{"formula": "K3MoNaO8W", "sg": "P3m1", "case": "ε_[11-20] = -0.5%, uniaxial", "xc": "DFT-HSE06", "mean transverse strain [%]": 0.132}
{"formula": "CuNb2OS5", "sg": "P1", "case": "ε_[010] = +4.5%, uniaxial", "xc": "DFT-r2SCAN", "mean transverse strain [%]": -1.249}
{"formula": "Ga2In3P2Sb3", "sg": "R3m", "case": "ε_[0001] = +1%, uniaxial", "xc": "DFT-r2SCAN", "mean transverse strain [%]": -0.226}
{"formula": "Pd8Te", "sg": "I4/mmm", "case": "ε_[001] = -1%, uniaxial", "xc": "DFT-r2SCAN", "mean transverse strain [%]": 0.448}
{"formula": "Bi2O2Te", "sg": "I4/mmm", "case": "+3% uniaxial strain along [001]", "xc": "DFT-r2SCAN", "mean transverse strain [%]": -0.601}
{"formula": "DyTi2Co2", "sg": "I4/mmm", "case": "+0.75% uniaxial strain along [100]", "xc": "DFT-PBEsol", "mean transverse strain [%]": -0.250}
{"formula": "Hf2Si", "sg": "I4/mcm", "case": "ε_[110] = +2%, uniaxial", "xc": "DFT-r2SCAN", "mean transverse strain [%]": -0.427}
{"formula": "InN4Sc3", "sg": "P4/mmm", "case": "ε_[001] = +0.5%, uniaxial", "xc": "DFT-r2SCAN", "mean transverse strain [%]": -0.124}
{"formula": "Mg2SiO4", "sg": "P-3m1", "case": "-1.2% uniaxial strain along [1-100]", "xc": "DFT-r2SCAN", "mean transverse strain [%]": 0.315}
{"formula": "low cristobalite (O2Si)", "case": "ε_[001] = +2%, uniaxial", "xc": "DFT-HSE06", "mean transverse strain [%]": 0.249}
{"formula": "BaSrSe2O6", "sg": "R-3", "case": "+0.5% uniaxial strain along [1-100]", "xc": "DFT-r2SCAN", "mean transverse strain [%]": -0.226}
{"formula": "InO2Rb", "sg": "R-3m", "case": "ε_[0001] = +1.5%, uniaxial", "xc": "DFT-r2SCAN", "mean transverse strain [%]": -0.260}
{"formula": "BaSr3Zn2", "sg": "P4mm", "case": "ε_[001] = -1%, uniaxial", "xc": "DFT-r2SCAN", "mean transverse strain [%]": 0.170}
{"formula": "wurtzite OZn", "case": "ε_[1-100] = -0.5%, uniaxial", "xc": "DFT-r2SCAN", "mean transverse strain [%]": 0.184}
{"formula": "Al2AsSb", "sg": "R3m", "case": "ε_[11-20] = -0.5%, uniaxial", "xc": "DFT-r2SCAN", "mean transverse strain [%]": 0.119}
{"formula": "Pt2S8Se2Sn3", "sg": "P3m1", "case": "ε_[11-20] = -1%, uniaxial", "xc": "r2SCAN+D3(BJ)", "mean transverse strain [%]": 0.328}
{"formula": "Au2PdSn4", "sg": "R-3m", "case": "ε_[0001] = +2%, uniaxial", "xc": "DFT-r2SCAN", "mean transverse strain [%]": -0.691}
{"formula": "Si7Sn", "sg": "P3m1", "case": "ε_[1-100] = -1.6%, uniaxial", "xc": "DFT-r2SCAN", "mean transverse strain [%]": 0.358}
{"formula": "GaInLi2Se4", "sg": "I-4", "case": "ε_[001] = +1%, uniaxial", "xc": "DFT-r2SCAN", "mean transverse strain [%]": -0.421}
{"formula": "CaO2Sr", "sg": "I41/amd", "case": "ε_[110] = +1.5%, uniaxial", "xc": "DFT-r2SCAN", "mean transverse strain [%]": -0.344}
{"formula": "HgMgSe2", "sg": "I-42d", "case": "ε_[001] = +2%, uniaxial", "xc": "DFT-HSE06", "mean transverse strain [%]": -0.821}
{"formula": "NaRbS", "sg": "P4/nmm", "case": "ε_[001] = -0.5%, uniaxial", "xc": "DFT-PBEsol", "mean transverse strain [%]": 0.176}
{"formula": "La3MgY2", "sg": "P4/mmm", "case": "ε_[110] = +0.75%, uniaxial", "xc": "DFT-PBEsol", "mean transverse strain [%]": -0.250}
{"formula": "CaSn2", "sg": "P-3m1", "case": "ε_[11-20] = +4.5%, uniaxial", "xc": "DFT-r2SCAN", "mean transverse strain [%]": -1.612}